chalcopyrite copper aluminum diselenide (No. 122) was studied in r2SCAN (remark: signs depend on the cell's orientation), where its ionic part of the EO coefficient r$_{41}$ equals -0.59 pm/V and its ionic part of the EO coefficient r$_{63}$ equals -0.46 pm/V. Electrons in C$_6$H$_6$CaCl$_2$N$_2$O (No. 7) was studied in r2SCAN+SOC, where its thermopower S with 1e+21 carriers/cm³ at 300 K equals -64 μV K⁻¹. Within r2SCAN, Sr$_5$In$_3$ (No. 140) is found to have an optical absorption per unit volume of a small spherical particle in water between 400 and 700 nm of 39 μm²/μm³ and an optical absorption per unit volume of a small spherical particle in water between 700 and 1350 nm of 7.8 μm²/μm³. Within r2SCAN+SOC, Lu2MnS4 (Fd-3m) is found to have a Mn orbital magnetic moment (spin quantization axis along [110]) of 0.004 μ_B and a Mn orbital magnetic moment (spin quantization axis along [1 −1 0]) of 0.004 μ_B. tin(100) deposited on silica(111) (α-cristobalite structure) was studied in r2SCAN+rVV10 with HSE06 band edges, where its Schottky barrier height for electrons equals 2.38 eV. Al$_6$Ge$_5$(11-20) on top of silicon(111) was studied in r2SCAN+rVV10, where its ideal work of separation (W$_{sep}$) equals 2.19 J/m² and its interface dipole (ID) equals -0.26 eV. Within r2SCAN, Ag2BeSiSe4 (I-4) is found to have an Ag c-axis RMS displacement at 298 K of 0.177 Å, a r.m.s. amplitude of thermal vibration of Ag transverse to the c-axis at T = 298 K of 0.164 Å, a Be c-axis RMS displacement at 298 K of 0.116 Å, a r.m.s. amplitude of thermal vibration of Be transverse to the c-axis at T = 298 K of 0.115 Å, a Si c-axis RMS displacement at 298 K of 0.096 Å and a r.m.s. amplitude of thermal vibration of Si transverse to the c-axis at T = 298 K of 0.096 Å. Sc8C3NS3 (R-3m) was studied in r2SCAN, where its electron count per formula unit in the interstitial region equals 0.30.